When hexagonal trisodium borate [No. 176] is calculated with HSE06 hybrid DFT, the calculated least direct gap is 4.45 eV.
When monoclinic Ga3InO6 [No. 8] is calculated with r2SCAN meta-GGA, the formation energy is -2.00 eV/atom.